At the rev-vdW-DF2 level, Br-precovered Mo(110) (5.3 Br per nm²) with adsorbed HBr (simulation cell of 1.12 nm² in the surface plane) shows a minimum bond length from adsorbed-species bromine to surface molybdenum of 2.75 angstrom and a d_Br–H of the adsorbed species of 1.47 angstrom.